Computed values

cubic ordered TlCd0.5Zn0.5F3 (space group Fm-3m) / PET-MAD-S 1.6 (machine-learned potential) / wavenumber of the lowest-lying optical phonon at the Brillouin zone centre (negative if imaginary) 38.29 cm^-1
orthorhombic ordered Si0.5Sn0.5O2 (space group Cmmm) / DFT (r2SCAN) / wavenumber of the lowest-lying optical phonon at the Brillouin zone centre (negative if imaginary) 150.3 cm^-1 / mean phonon thermal conductivity κ_ph at a temperature of 300 K 29.45 W/m·K / Tr(κ_L)/3 at 300 K with zero isotopic mass variance 30.61 W/m·K
rhombohedral TlScF6 (space group R-3), at 20 GPa / HISS / wavenumber of the lowest-lying optical phonon at the Brillouin zone centre (negative if imaginary) -39.64 cm^-1
tetragonal HfO2 (space group P4_2/nmc), -3.6% biaxial strain in the (001) plane / DFT-PBEsol / wavenumber of the lowest-lying optical phonon at the Brillouin zone centre (negative if imaginary) 119.5 cm^-1 / c-axis phonon thermal conductivity κ_ph at T = 300 K 6.220 W/m·K [measured: unstrained HfO2 (monoclinic, P21/c): thermal conductivity = 1.14 W/(m K)]
rhombohedral LaZnPO (space group R-3m), -4.5% uniaxial strain along [11-20] / hybrid DFT (HSE06) / wavenumber of the lowest-lying optical phonon at the Brillouin zone centre (negative if imaginary) 77.93 cm^-1
tetragonal AuGaS2 (space group I-42d) / DFT (r2SCAN) / wavenumber of the lowest-lying optical phonon at the Brillouin zone centre (negative if imaginary) -48.26 cm^-1
CdGa4Bi4Te (space group R3m) / PET-OMat-S+D3(BJ) (machine-learned potential) / wavenumber of the lowest-lying optical phonon at the Brillouin zone centre (negative if imaginary) 19.00 cm^-1
monoclinic Ba4O3F2 (space group C2/m) / DFT (r2SCAN) / wavenumber of the lowest-lying optical phonon at the Brillouin zone centre (negative if imaginary) 50.55 cm^-1 / mean phonon thermal conductivity κ_ph at a temperature of 300 K 1.584 W/m·K / Tr(κ_L)/3 at 300 K with zero isotopic mass variance 1.585 W/m·K
CaO, -0.8% uniaxial strain along [110] / DFT (r2SCAN) / wavenumber of the lowest-lying optical phonon at the Brillouin zone centre (negative if imaginary) 278.9 cm^-1 / mean clamped-ion dielectric constant 3.525 / mean long-wavelength refractive index 1.877 [measured: unstrained CaO (NaCl type, Fm-3m): electronic permittivity = 3.28; unstrained CaO (lime, cubic, Fm-3m): refractive index = 1.84 (at 589 nm)]
Ca2Rh3Co2B4 (space group Fmmm) / SevenNet-0 (machine-learned potential) / wavenumber of the lowest-lying optical phonon at the Brillouin zone centre (negative if imaginary) 80.03 cm^-1
rhombohedral IrAuCu2 (space group R3m) / DFT (r2SCAN) / wavenumber of the lowest-lying optical phonon at the Brillouin zone centre (negative if imaginary) 49.89 cm^-1
orthorhombic In2GaAl3Sb6 (space group C222) / PET-MAD-S 1.6 (machine-learned potential) / wavenumber of the lowest-lying optical phonon at the Brillouin zone centre (negative if imaginary) 43.86 cm^-1 / mean phonon thermal conductivity κ_ph at a temperature of 300 K 13.59 W/m·K / Tr(κ_L)/3 at 300 K with zero isotopic mass variance 13.68 W/m·K
chalcopyrite CuInTe2, -2% uniaxial strain along [100] / PET-OMAD-S (machine-learned potential) / wavenumber of the lowest-lying optical phonon at the Brillouin zone centre (negative if imaginary) 45.64 cm^-1
CdHg3STe3 (space group Amm2), +0.8% biaxial strain in the (001) plane / GAM / wavenumber of the lowest-lying optical phonon at the Brillouin zone centre (negative if imaginary) 17.89 cm^-1
Al3InSe4 (space group Pm-3m), -0.8% uniaxial strain along [110] / DFT-PBEsol / wavenumber of the lowest-lying optical phonon at the Brillouin zone centre (negative if imaginary) 55.75 cm^-1
tetragonal Ba2Lu2O5 (space group P4/mmm), at 4 GPa / DFT-PBEsol / wavenumber of the lowest-lying optical phonon at the Brillouin zone centre (negative if imaginary) 24.93 cm^-1 / mean clamped-ion dielectric constant 4.518 / mean long-wavelength refractive index 2.126 / extraordinary minus ordinary refractive index 0.039
rhombohedral SrBi2O4 (space group R-3m) / HSE06+D3(BJ) / wavenumber of the lowest-lying optical phonon at the Brillouin zone centre (negative if imaginary) 42.83 cm^-1
orthorhombic ordered Mg0.8Zn0.2S0.4Se0.6 (space group Imm2), +1.5% biaxial strain in the (001) plane / DFT (r2SCAN) / wavenumber of the lowest-lying optical phonon at the Brillouin zone centre (negative if imaginary) 56.22 cm^-1 / mean clamped-ion dielectric constant 4.394 / mean long-wavelength refractive index 2.096
La3RuZn2 (space group P4/mmm), -2.4% biaxial strain in the (001) plane / hybrid DFT (HSE06) / wavenumber of the lowest-lying optical phonon at the Brillouin zone centre (negative if imaginary) 51.10 cm^-1
MnCoPtNi (space group Pmmm), -1.5% biaxial strain in the (001) plane / DFT (r2SCAN) / wavenumber of the lowest-lying optical phonon at the Brillouin zone centre (negative if imaginary) 148.0 cm^-1
MgLu2SiO6 (space group R-3) / DFT-PBEsol / wavenumber of the lowest-lying optical phonon at the Brillouin zone centre (negative if imaginary) 90.77 cm^-1 / mean clamped-ion dielectric constant 4.189 / mean long-wavelength refractive index 2.047
trigonal K3ClBr2 (space group P-3m1) / DFT (LDA) / wavenumber of the lowest-lying optical phonon at the Brillouin zone centre (negative if imaginary) 66.64 cm^-1
rhombohedral Pb2MgSnTe4 (space group R3m), -1% biaxial strain in the (11-20) plane / DFT (r2SCAN) / wavenumber of the lowest-lying optical phonon at the Brillouin zone centre (negative if imaginary) 31.97 cm^-1
trigonal Cd3HgZn2Te6 (space group P3m1) / DFT (r2SCAN) / wavenumber of the lowest-lying optical phonon at the Brillouin zone centre (negative if imaginary) 17.10 cm^-1